Computed values

| compound | case | theory | remark | shortest nonbonded distance from adsorbate Cl to surface Cl [Å] |
|---|---|---|---|---|
| SiMe3Cl adsorbed on Si0.5Ge0.5(100)-(2×1), with one Cl on each dimer atom | coverage 0.82 per nm², intact | r²SCAN+rVV10 | one random arrangement of the alloy | 3.48 |